Simulation summary

GeBrI, 2D form; PBE (remark: doubtful); VBM depth below vacuum 6.4 eV
rock-salt HfN; rev-vdW-DF2; isotropic Poisson ratio (VRH) 0.254; isotropic aggregate VP 6.031 km/s; transverse sound velocity vt of the polycrystalline aggregate 3.463 km/s; Debye characteristic temperature from elastic data 507.2 K; vs measured: Poisson's ratio = 0.25 (cubic), Debye temperature = 421 K (B1, calorimetric, computed per mole of metal atoms only, low-temperature specific heat)
Bi2Te3, 2D form, parallel-stacked bilayer with Te directly above non-interfacial Te; rev-vdW-DF2; VBM depth below vacuum 5.2 eV
ordered Hf1.5Zr1.5CN (Pm), 1/1 superlattice; PBEsol (remark: doubtful: it includes the strain energy of another functional's geometry); heat of formation -1.2 eV/atom
TiNbRu2 (P4/mmm); MACE-MPA-0 (machine-learned potential); mean atomic volume 15 Å3/atom
InS, 2D form, two monolayers stacked with a 180° twist, sulfur over hollow sites; LDA; VBM depth below vacuum 6.3 eV
ordered AlAs0.5P0.5 (Pmmn), 4/4 superlattice; GFN1-xTB (tight binding); mean atomic volume 17 Å3/atom
ordered Hf0.5Zr0.5Si0.5Ge0.5O4 (P2), 2/2 superlattice; PBEsol; ρ 6.895 g cm⁻³; mean nearest-neighbour (NN) spacing 1.788 angstrom; unit cell dimension a 4.791 angstrom; b-axis length 10.46 angstrom; lattice constant c 4.792 angstrom; interaxial angle β in the conventional cell 90.00 degrees
AgCuLi2F4 (P-6m2), 1/1 superlattice; PBE; mean atomic volume 11 Å3/atom
AlLu2LaO6 (R3); r²SCAN; conduction-band effective mass 0.57 mₑ
TaS2, 2D form, parallel bilayer, S-on-S stacking; PBE; DOS within ~0.2 eV of EF 0.488 states/eV per atom
ordered Al0.5Ga0.5Sb0.25As0.75 (R3m); SevenNet-0+D3(BJ) (machine-learned potential); heat of formation -0.3 eV/atom
SiTe2, 2D form; PBE+D3(BJ); electron work function 4.7 eV
CrPCl, sheet, two layers, turned 180°, P over P; vdW-DF-C09; net magnetization 0.7 μB per atom
YLaGe4 (P6/mmm), 1/1 superlattice; PBEsol; mean atomic volume 22 Å3/atom
InTe, 2D form, parallel bilayer, Te-on-Te stacking; PET-OMat-S+D3(BJ) (machine-learned potential); bilayer binding energy 0.173 J m⁻²
WS2, 2D form, bilayer, parallel stacking, S over W; PBE+D3(BJ) (remark: doubtful); electron affinity 3.9 eV
MoSeTe, 2D form; LDA (remark: doubtful); VBM depth below vacuum 5.6 eV
PbAlAu2O4 (P-3m1), 1/1 superlattice; PBE; ρ 10.18 g cm⁻³; mean nearest-neighbour (NN) spacing 2.072 angstrom; unit cell dimension a 3.172 angstrom; lattice constant c 12.96 angstrom; mean Pb–neighbor distance (6 nearest neighbors) 2.339 angstrom; mean Al–neighbor distance (6 nearest neighbors) 2.034 angstrom
BiSbSTe2, sheet, two layers, parallel, Te over Sb; HSE06; calculated energy gap 0.9 eV
MgZnCd2O4 (Pm), 2 + 2 superlattice; PBE; mean Zn–neighbor distance (4 nearest neighbors) 2.028 angstrom; mean Mg–neighbor distance (4 nearest neighbors) 2.015 angstrom
AlGaP2O8 (C2), 1 + 1 superlattice; PBE; orientationally averaged effective hole mass (harmonic average) 2.977 mₑ
ZrNbCN (Pmmm), 3 + 3 superlattice; WC (remark: doubtful: it includes the strain energy of another functional's geometry); heat of formation -1.3 eV/atom
Nb2Ta4C3N3 (P-62m), 1/1 superlattice; PET-OMat-S (machine-learned potential); mean atomic volume 11 Å3/atom
PdRuCo8 (P2/c), 2 + 2 superlattice; PBEsol; heat of formation 0.1 eV/atom
FeMnC2O6 (R32), 2/2 superlattice; WC (remark: not the ground state; doubtful: the run may have ended in a false, metastable or unconverged electronic or spin state); net magnetization 0.6 μB per atom
PtO2, 2D form, double layer, interlayer rotation 180°, O–O eclipsed across the interface; PBE+D3(BJ); VBM depth below vacuum 6.9 eV
ordered TiZrSi0.5Ge0.5 (Amm2), 1/1 superlattice; PBEsol; mean Si–neighbor distance (9 nearest neighbors) 2.732 angstrom
ZrPbO3 (P4mm); PBE; orientationally averaged effective hole mass (harmonic average) 0.546 mₑ
ordered In0.75Al0.25As0.5P0.5 (Cm), 4/4 superlattice; PBEsol; conduction-band effective mass 0.05 mₑ
TiNbSrBaO6 (P4mm), 1/1 superlattice; PBE; DOS within ~0.4 eV of EF 0.200 states/eV per atom
CeYCu2Zn2P4 (Pc), 2 + 2 superlattice; PET-OMat-S (machine-learned potential); B0 84 GPa